## Cr₂AlC(0001)/HfRu(100) junction
r²SCAN+rVV10 results
work per unit area to separate the interface into two free surfaces: 4.71 J m⁻²
minimum atom–atom distance between film and substrate: 2.36 Å
contact potential difference Φ(Cr₂AlC) − Φ(HfRu): 0.55 eV

## LaVO₄(010)/AlInP₂(112) [zincblende (110)] junction
r²SCAN+rVV10 results
work per unit area to separate the interface into two free surfaces: 1.04 J m⁻²
minimum atom–atom distance between film and substrate: 1.83 Å
interfacial dipole shift: -0.93 eV